First-principles data

## orthorhombic Cd3MnTe4 in Pmm2
r²SCAN results
maximum local magnetic moment: 4.40 μ_B
spontaneous magnetization: 0.00 T
ferromagnetic stabilization energy relative to the lowest competing magnetic order: -25 meV per magnetic atom

## trigonal RaMg2Sb2 in P-3m1
HSE results
calculated VBM–CBM gap: 1.4 eV